- SiO₂ (amorphous, dried, strained and exposed Si, free OH: 1.4/nm²), C atom (in C3H9Si; bonded to 3 H and Si; one of 3 alike) of the adsorbed product of the step O-H* + SiMe3(NMe2) → O-SiMe3* + HNMe2, adsorption density 0.69 nm⁻²: r²SCAN ΔSCF on r²SCAN+rVV10 geometries (remark: its lab check passed, but had no case like this; one small patch, and a learned potential made the glass; the surface is metastable, as it has a lower form; the product may have lower forms) C 1s binding energy (referenced to the vacuum level of the adsorbate-free surface, calibrated to one measured line) 289.61 eV